Computed values

According to r²SCAN+rVV10, Al1 Cl2 Li1 Se1 (Cc) has a magnetization M of 0.00 μB/atom.

According to r²SCAN+rVV10, Se3 Si1 Tl2 (P-1) has an atomic volume of 28.5 Å³ per atom.

At the r²SCAN+rVV10 fit to orders level, Br4 Cu1 Fe1 (P-42c) (transition: Néel) shows a paramagnetic Curie temperature θp by total-energy mapping of magnetic orders of -71 K.

According to DD-RSH-CAM with spin-orbit coupling, Cl6 Cs3 In1 (P2_1/c) has a computed electronic band gap of 7.71 eV.

According to DFT-r2SCAN, 1H-CaAlSi (P-6m2) has a ΔHf of -0.45 eV atom⁻¹.

According to DFT-r2SCAN, Ba2 Nd1 Zn6 (Imma) has a crystallographic density Dx of 5.92 g/cm³ and a total DOS at the Fermi energy of 0.643 per eV per atom.

According to HSEsol, Ba1 Ra1 Se6 Ti2 (Pmn2_1) has a magnetization M of 0.00 μB/atom.

At the PBEsol, Reuss's bound at 300 K level, Ag1 Na1 Te1 (P4/nmm) shows a PBEsol Reuss bulk modulus KR at 300 K of 28.2 GPa.

At the DFT-r2SCAN level, Al1 As2 Cu1 Na2 (P-4m2) shows a computed electronic band gap of 0.63 eV.

According to r²SCAN+D4, (C4H6ON3)(HSO4) (Cc) has a magnetization M of 0.00 μB/atom.

At the r²SCAN+D4 level, Bi3Ga2Te3Br9 (Cm) shows a ΔHf of -0.71 eV atom⁻¹.

At the DFT-r2SCAN level, Ge2 Ir1 Sc2 (C2/m) shows an atomic volume of 18.1 Å³ per atom.

According to DFT-r2SCAN, Co4 Sn3 Zr3 (Imm2) has a ΔHf of -0.42 eV atom⁻¹.

According to DFT-PBE, Ge2 Pd2 Sr1 (I4/mmm) has a magnetization M of 0.00 μB/atom.

According to r²SCAN+rVV10, Mn1 Nb1 O6 Pb2 (P1) has a crystallographic density Dx of 8.61 g/cm³ and a cohesive energy Ec of 5.46 eV atom⁻¹.

At the DFT-r2SCAN level, Fe2 H6 N2 O3 (R32) shows a ΔHf of -0.84 eV atom⁻¹.